DFT results

We ran HSE06 on r2SCAN geometries on a Zn atom (bonded to 4 O; 2.47 Å from the defect) at interstitial H (charge +1; as a hydroxyl; nearest metals Zn at 2.4 Å, Zn at 2.5 Å, Zn at 2.6 Å, Zn at 3.2 Å and Zn at 3.2 Å) in amorphous Ga-Zn-O with Ga:Zn = 1:2 (remark: such values missed their lab check; a learned potential made the glass) and found that its ⁶⁷Zn NMR quadrupolar coupling parameter C_Q is -11.4 MHz.
We ran r2SCAN on a Zn atom (bonded to 4 O; 3.91 Å from the defect) at an O vacancy holding one H (charge +1; as H on metal; the missing O was bonded to 4 Zn; nearest metals Zn at 1.6 Å, Zn at 2.0 Å, Zn at 2.1 Å, Zn at 2.9 Å and Zn at 3.5 Å) in amorphous Ga-Zn-O with Ga:Zn = 1:5 (remark: such values missed their lab check; a learned potential made the glass; the sign means little, as η is near 1) and found that its ⁶⁷Zn NMR quadrupolar coupling parameter C_Q is -20.3 MHz and its quadrupolar asymmetry is 0.95.
When a Zn atom (bonded to 4 O; 3.28 Å from the defect) at an O vacancy holding one H (charge +1; as H on metal; the missing O was bonded to 2 Ga and 1 Zn; nearest metals Ga at 1.6 Å, Ga at 2.0 Å, Zn at 2.5 Å, Zn at 3.1 Å and Zn at 3.3 Å) in amorphous Ga-Zn oxide (Ga:Zn = 1:1) is calculated with r2SCAN (remark: such values missed their lab check; a learned potential made the glass), the ⁶⁷Zn NMR quadrupolar coupling parameter C_Q is -18.1 MHz and the quadrupolar asymmetry is 0.60.
We ran r2SCAN on a Zn atom (bonded to 4 O and 1 H; to 4 O without the defect; 1.89 Å from the defect) at an O vacancy with one H 3.5 Å away (charge -1; as H on metal; the missing O was bonded to 1 In and 3 Zn; the metals nearest to the vacant site are In at 1.6 Å, Zn at 1.9 Å, Zn at 2.6 Å, Zn at 2.6 Å and Zn at 3.0 Å) in amorphous In-Zn-O with In:Zn = 1:5 (remark: such values missed their lab check; a learned potential made the glass; metals trap two of the electrons, and in HSE06 such forms are almost never as stable as charge +1; includes a lasting rearrangement of the glass) and found that its ⁶⁷Zn NMR quadrupolar coupling parameter C_Q is 14.0 MHz and its quadrupolar asymmetry is 0.31.
When a Zn atom (bonded to 4 O; to 3 O without the defect; 3.81 Å from the defect) at interstitial H (charge -1; as a hydroxyl; nearest metals Ga at 2.3 Å, Zn at 2.6 Å, Ga at 2.6 Å, In at 2.8 Å and In at 2.8 Å) in amorphous phase of In-Ga-Zn-O with 2:1:3 cation stoichiometry is calculated with HSE06 on r2SCAN geometries (remark: such values missed their lab check; a learned potential made the glass; metals trap two of the electrons, and in HSE06 such forms are almost never as stable as charge +1; includes a lasting rearrangement of the glass), the ⁶⁷Zn NMR quadrupolar coupling parameter C_Q is 25.9 MHz.
We ran HSE06 on r2SCAN geometries on a Zn atom (bonded to 4 O; 4.00 Å from the defect) at interstitial H (charge -1; as H on metal; nearest metals Zn at 1.6 Å, In at 2.2 Å, Zn at 2.4 Å, Zn at 3.1 Å and In at 3.3 Å) in amorphous In-Zn-O with In:Zn = 1:2 (remark: such values missed their lab check; a learned potential made the glass; usually not the lowest form at this charge) and found that its ⁶⁷Zn NMR quadrupolar coupling parameter C_Q is -15.1 MHz.